Calculated properties

| Compound | Space group | Case | Theory | Result |
|---|---|---|---|---|
| Ba₂LaZrO₆ | C2/m, monoclinic | -1.6% uniaxial strain parallel to [010] | optB86b-vdW | density of states within about 0.2 eV of the Fermi energy 1.053 states/eV per atom |
| Nb₂Ga | I4/mmm, tetragonal | - | MS-PBEl | density of states within about 0.2 eV of the Fermi energy 0.966 states/eV per atom; mean Fermi velocity ⟨vF⟩ 2.833 10⁵ m/s |
| VSn | P6/mmm | - | TPSS | density of states within about 0.2 eV of the Fermi energy 0.858 states/eV per atom |
| 1T-SiTe₂ | - | +2.4% (0001) biaxial strain | r2SCAN+rVV10 | density of states within about 0.2 eV of the Fermi energy 0.462 states/eV per atom; mean Fermi velocity ⟨vF⟩ 3.916 10⁵ m/s; energy relative to the unstrained structure 12.56 meV atom⁻¹; mean biaxial stress (tension positive) 2.793 GPa |
| MgLaZnIn₂ | I4mm, tetragonal | - | r2SCAN | density of states within about 0.2 eV of the Fermi energy 0.287 states/eV per atom; polarization-averaged intraband plasma energy 4.061 eV; ħω_p,ab 4.584 eV; free-carrier plasma energy in the c direction 2.731 eV; direction-averaged resistivity scaling figure of merit (ρ0λ) 22.66 10⁻¹⁶ Ω m²; (ρλ)_ab 18.95 10⁻¹⁶ Ω m² |
| Mg₂Pt₄Ag₂B | I4/mmm, tetragonal | - | HSE06 | density of states within about 0.2 eV of the Fermi energy 0.204 states/eV per atom |
| AuGeAs2 | C2/m | - | PBEsol | density of states within about 0.2 eV of the Fermi energy 0.333 states/eV per atom; mean Fermi velocity ⟨vF⟩ 9.021 10⁵ m/s; Voigt–Reuss–Hill shear modulus 35.54 GPa; VRH Young's modulus 92.85 GPa; VRH Poisson's ratio 0.306; polycrystalline longitudinal sound velocity 3.780 km s⁻¹ |
| Y2Si | Cmcm | - | HSE03+SOC | density of states within about 0.2 eV of the Fermi energy 0.296 states/eV per atom |
| PdAuSn | F4̄3m, cubic | - | LDA | density of states within about 0.2 eV of the Fermi energy 0.463 states/eV per atom; mean Fermi velocity ⟨vF⟩ 9.485 10⁵ m/s |
| W₂IrPt | Cmmm, orthorhombic | - | HSE06 | density of states within about 0.2 eV of the Fermi energy 0.394 states/eV per atom |
| Ta₃MoAl₂C₂ | P3m1, trigonal | - | r2SCAN+SOC | density of states within about 0.2 eV of the Fermi energy 0.327 states/eV per atom |
| Zn₂PtAg | P4/mmm, tetragonal | - | PBEsol | density of states within about 0.2 eV of the Fermi energy 0.279 states/eV per atom; C11 253.5 GPa; C12 73.36 GPa; C13 133.6 GPa; C33 239.5 GPa; C44 68.93 GPa |
| InCu3O2 | R-3m | - | BLYP | density of states within about 0.2 eV of the Fermi energy 0.061 states/eV per atom |
| Ru₂IrAg | Pmmm, orthorhombic | - | WC | density of states within about 0.2 eV of the Fermi energy 1.139 states/eV per atom; mean Fermi velocity ⟨vF⟩ 3.422 10⁵ m/s |
| CaCo₂SiSb | I4mm, tetragonal | - | WC | density of states within about 0.2 eV of the Fermi energy 0.631 states/eV per atom |
| CoB2 | P63/mmc | on the lattice of RuB2 | OFR2 | density of states within about 0.2 eV of the Fermi energy 0.658 states/eV per atom |
| Mg₃Ti₂Ru | P4/mmm, tetragonal | at the lattice parameters of Mg₃Sc₂Ru | optB88-vdW | density of states within about 0.2 eV of the Fermi energy 1.112 states/eV per atom |
| TaCu₂ | I4/mmm, tetragonal | - | BEEF-vdW | density of states within about 0.2 eV of the Fermi energy 0.807 states/eV per atom; mean Fermi velocity ⟨vF⟩ 5.311 10⁵ m/s |
| BaRh₂Sn | R3̄m, rhombohedral | - | optB88-vdW | density of states within about 0.2 eV of the Fermi energy 0.726 states/eV per atom; mean Fermi velocity ⟨vF⟩ 3.733 10⁵ m/s |
| ordered Ta₁.₅Nb₀.₅Mo | P4/mmm, tetragonal | - | vdW-DF3-opt1 | density of states within about 0.2 eV of the Fermi energy 0.926 states/eV per atom |
| Co₈N | Fm3̄m, cubic | at the lattice parameters of Mn₈N | PBEsol | density of states within about 0.2 eV of the Fermi energy 1.128 states/eV per atom; near-EF spin polarization -54.16 %; largest local magnetic moment (spin contribution) 1.931 μB |
| YAgP | P6̄m2, hexagonal | - | LDA | density of states within about 0.2 eV of the Fermi energy 0.525 states/eV per atom; mean Fermi velocity ⟨vF⟩ 4.455 10⁵ m/s |
| Ir₂In₂B | Immm, orthorhombic | - | AM05 | density of states within about 0.2 eV of the Fermi energy 0.320 states/eV per atom |
| B2 RuAl | Pm-3m | -0.75% biaxial strain in the (110) plane | HSE06 | density of states within about 0.2 eV of the Fermi energy 0.614 states/eV per atom; mean Fermi velocity ⟨vF⟩ 6.846 10⁵ m/s; energy relative to the unstrained structure 2.035 meV atom⁻¹; mean biaxial stress (tension positive) -3.343 GPa |